{"formula": "ordered PbSnSe0.5Te1.5", "sg": "R3m", "case": "under biaxial strain of +1% in the (0001) plane", "xc": "HSE06", "remark": "doubtful: the cells may differ in a second way, such as a distortion that only some of them made, so their differences needn't come from the stated change", "minimum distance from Se to its nearest neighbors [angstrom]": 3.050, "longest Se–neighbour distance in the first coordination sphere [angstrom]": 3.130}